Computed values

Crystal & Space group & System & Functional & Remark & Result & experiment \\
\hline
barium tin telluride BaSn2Te3 & No. 26 & (110) facet, 12.3 Å film & DFT (LDA) & doubtful: it includes the strain energy of another functional's geometry & surface energy 0.53 J/m2 & - \\
europium platinum germanide EuPtGe & No. 198 & (001) facet, 9.7 Å film & DFT (r2SCAN) & - & surface energy 1.18 J/m2 & - \\
Y-Ir-Ni compound Y2IrNi & No. 225 & (110) facet, 4.8 Å film & BLYP & doubtful: it includes the strain energy of another functional's geometry & surface energy 0.99 J/m2 & - \\
lithium platinum fluoride Li2PtF6 & No. 136 & - & DFT (r2SCAN) & - & a 4.624 Å; c-axis length 9.117 Å & a = 4.65, c = 9.14 Å (trirutile) \\
Co2PtSi2 & P4/mbm & (100) surface, 6.6 Å film & MACE-MPA-0 (machine-learned potential) & - & surface energy 1.65 J/m2 & - \\
Ta-Mo compound Ta7Mo & No. 12 & - & DFT (PBEsol) & - & average DOS within approximately ±0.4 eV of the Fermi level 1.198 states/eV per atom & - \\
Ac2SrS2H4 & No. 139 & point defect S_{i}⁰, 45-atom cell & DFT (r2SCAN) & - & largest host-atom relaxation distance 2.331 Å & - \\
nickel zirconium phosphide NiZrP2 & No. 129 & - & DFT (PBEsol) & - & average DOS within approximately ±0.4 eV of the Fermi level 0.496 states/eV per atom & - \\